DFT results

Task: estimate the r²SCAN shifted to the HSE06 gap result for B1 LiH.
Answer: absorption threshold for vertical transitions at α = 10 μm⁻¹ 4.03 eV, direct absorption coefficient at 589 nm 0.00 per μm and ideal solar cell efficiency η (thickness L = 0.5 μm, direct absorption) 0.0 %

Task: estimate the DFT-r2SCAN result for Ni2CuZn9 in P-1.
Answer: maximum ρλ over the transport axes 13.2 ×10⁻¹⁶ Ω m²

Q: What does DFT-HSE06 give for spinel Cr2HgO4?
A: The theoretical Eg is 2.42 eV.

Task: estimate the DFT-r2SCAN result for YPtGe in Imm2.
Answer: n(Y 4d) per atom summed over filled states 2.0, occupied Y 4d band centre relative to EF -2.94 eV, n(Pt 5d) per atom summed over filled states 9.0, occupied Pt 5d band centre relative to EF -3.75 eV, n(Ge 4s) per atom summed over filled states 1.4 and occupied Ge 4s band centre relative to EF -9.20 eV

Q: What does DFT-r2SCAN give for Ga2ZnAu2La in P-3m1, #164?
A: The ħω_p is 5.02 eV, the RMS Fermi velocity is 6.48 ×10⁵ m/s, the resistivity–mean free path product (ρλ) is 13.5 ×10⁻¹⁶ Ω m², the smallest principal plasma frequency is 3.84 eV, the plasma frequency along the direction where it is highest is 5.52 eV and the product of resistivity and electron mean free path along the most favourable axis is 11.7 ×10⁻¹⁶ Ω m².

Task: estimate the DFT-r2SCAN result for RhLi2H4 in I4/mmm, #139.
Answer: Vzz(Li) 0.03 ×10²¹ V/m², Vzz(Rh) -5.47 ×10²¹ V/m² and asymmetry parameter of the electric field gradient at Rh 0.00

Task: estimate the DFT-r2SCAN result for InPd5Si in P4/mmm, #123.
Answer: bulk modulus B0 168 GPa

Q: What does r²SCAN+rVV10 give for InSrRbBr6 in P-31c, #163?
A: The n(Rb 4p) per atom summed over filled states is 6.0, the Rb 4p-band center vs. VBM (occupied states) is -8.78 eV, the n(In 5s) per atom summed over filled states is 0.9, the In 5s-band center vs. VBM (occupied states) is -5.18 eV, the n(In 5p) per atom summed over filled states is 1.5 and the n(Br 4p) per atom summed over filled states is 5.6.

Q: What does DFT-r2SCAN give for Pd8Ti2Sb in C2/m, #12?
A: The n(Ti 3d) per atom summed over filled states is 2.6, the occupied Ti 3d band centre relative to EF is -2.63 eV, the n(Pd 4d) per atom summed over filled states is 9.3, the occupied Pd 4d band centre relative to EF is -3.29 eV, the n(Sb 5s) per atom summed over filled states is 1.6 and the occupied Sb 5s band centre relative to EF is -10.01 eV.

Task: estimate the DFT-r2SCAN result for Pr2Pd3Ge5 in Ibam.
Answer: g(EF) 0.30 per eV per atom

Task: estimate the r²SCAN+U+rVV10 result for CH10Cl3MnNO2 in P2_1/c, #14.
Answer: effective electron mass in the b direction 0.49 m0, electron effective mass at 17° from [101] 0.54 m0 and electron effective mass at 4° from [10−1] 0.77 m0

Q: What does DFT-r2SCAN give for Ti6MoPd in I4/mmm?
A: The ħω_p (intraband, unscreened) is 2.91 eV, the minimum unscreened plasma energy over polarizations is 2.24 eV, the lowest plasmon energy is 9.59 eV, the solar-weighted absorptance of an optically thick sample is 39 %, the luminous transmittance of a 10 nm thick film is 18 % and the spectral width of the indefinite-permittivity range is 0.00 eV.

Q: What does DFT-r2SCAN give for TcSrBaO4 in I4mm, #107?
A: The n(Ba 5p) per atom summed over filled states is 5.9, the Ba 5p-band center vs. VBM (occupied states) is -11.87 eV, the n(Tc 4d) per atom summed over filled states is 4.8, the Tc 4d-band center vs. VBM (occupied states) is -3.62 eV, the n(O 2p) per atom summed over filled states is 5.1 and the O 2p-band center vs. VBM (occupied states) is -3.53 eV.

Task: estimate the r²SCAN+rVV10 result for La6MnTe2 in P-62m.
Answer: absolute local spin moment on La including SOC 0.22 Bohr magnetons, absolute local spin moment on Mn including SOC 3.97 Bohr magnetons and net spin moment μS from a spin-orbit calculation 0.58 μB per formula unit

Task: estimate the r²SCAN+rVV10 result for Sb2Te3 in P-3m1, #164.
Answer: me* 0.14 m0

Task: estimate the DFT-r2SCAN result for AlGaRhNi in Pmmm, #47.
Answer: ħω_p (intraband, unscreened) 6.34 eV, minimum unscreened plasma energy over polarizations 5.01 eV, lowest plasmon energy 18.96 eV, plasmonic quality factor −ε1/ε2 at 633 nm 0.04, solar-weighted absorptance of an optically thick sample 41 % and luminous transmittance of a 10 nm thick film 35 %

Task: estimate the r²SCAN+rVV10 shifted to the HSE06 gap result for C15H13N3O5 in P-1.
Answer: static index of refraction (electronic only) 1.95, high-frequency dielectric constant 3.82, n(589 nm) 2.13, zero-frequency electronic birefringence Δn(0) 0.677, birefringence (λ = 589 nm) 0.907 and absorption threshold for vertical transitions at α = 1 μm⁻¹ 2.69 eV

Q: What does DFT-r2SCAN give for Ni2Mg2Y in I4/mmm, #139?
A: The ħω_p (intraband, unscreened) is 4.97 eV, the minimum unscreened plasma energy over polarizations is 4.78 eV, the lowest plasmon energy is 11.23 eV, the plasmonic quality factor −ε1/ε2 at 633 nm is 0.49, the solar-weighted absorptance of an optically thick sample is 33 % and the luminous transmittance of a 10 nm thick film is 25 %.

Q: What does DFT-r2SCAN give for SnNiCu2S4 in P1, #1?
A: The N(EF) with SOC is 0.10 per eV per atom.

Task: estimate the DFT-r2SCAN result for Sn2Co2Sc in Pmmn, #59.
Answer: magnetic moment 0.00 Bohr magnetons per atom

Task: estimate the DFT-r2SCAN result for Ga11O15N in P1, #1.
Answer: n(N 2p) per atom summed over filled states 4.3 and N 2p-band center vs. VBM (occupied states) -1.66 eV

Q: What does DFT-r2SCAN give for Pd2GeSi in P2_1/m, #11?
A: The volume-specific absorption cross-section σ_abs/V of a small sphere in H₂O (400–700 nm) is 14 μm²/μm³ and the volume-specific absorption cross-section σ_abs/V of a small sphere in H₂O (700–1350 nm) is 6.8 μm²/μm³.

Q: What does DFT-r2SCAN give for HfRh6As4 in P-6m2?
A: The first-neighbor distance r(Rh–As) is 2.36 Å and the first-neighbor distance r(Hf–Rh) is 2.97 Å.

Q: What does DFT-r2SCAN give for Ni2RuIr2 in Immm?
A: The theoretical Eg is 0.00 eV.

Q: What does DFT-r2SCAN give for GaZnZrMg in Pmmm, #47?
A: The elastic constant C44 is 71.8 GPa, the elastic constant C55 is 72.6 GPa and the elastic constant C66 is 84.2 GPa.

Task: estimate the r²SCAN with spin–orbit coupling result for TaHfN3 in Pnma, #62.
Answer: spin splitting ΔEVB 0.00 meV, valence-band spin-splitting coefficient α 0.00 eV Å, spin-orbit-induced spin splitting in the conduction band 0.00 meV and CB spin-splitting coefficient α 0.00 eV Å

Q: What does DFT-r2SCAN give for IrLi in P-6m2, #187?
A: The bulk modulus B0 is 157 GPa.

Task: estimate the DFT-r2SCAN result for Ni9Si4B2 in I-42m, #121.
Answer: interband contribution to ε2 at 3 eV 12 and interband contribution to ε2 at 5 eV 9.5

Task: estimate the DFT-r2SCAN result for Ir2VMg in P4/mmm, #123.
Answer: ħω_p (intraband, unscreened) 6.11 eV, minimum unscreened plasma energy over polarizations 5.37 eV, lowest plasmon energy 17.68 eV, solar-weighted absorptance of an optically thick sample 39 %, luminous transmittance of a 10 nm thick film 18 % and spectral width of the indefinite-permittivity range 0.00 eV

Q: What does DFT-r2SCAN give for IrNiY2 in Amm2, #38?
A: The interband contribution to ε2 at 0.5 eV is 25, the interband contribution to ε2 at 0.75 eV is 21, the interband contribution to ε2 at 1 eV is 30, the interband contribution to ε2 at 1.25 eV is 33, the interband contribution to ε2 at 1.5 eV is 30 and the interband contribution to ε2 at 2 eV is 25.

Q: What does r²SCAN+rVV10 give for Y2CeI6 in C2/m, #12?
A: The Vzz(Y) is -1.55 ×10²¹ V/m² and the asymmetry parameter of the electric field gradient at Y is 0.67.

Q: What does r²SCAN+rVV10 shifted to the HSE06 gap give for C6H5Cu2N5 in P2_1/c, #14?
A: The refractive index at 14° from [001] at a wavelength of 589 nm is 1.87, the nb(589 nm) is 2.09 and the principal refractive index at 589 nm (12° from a) is 2.25.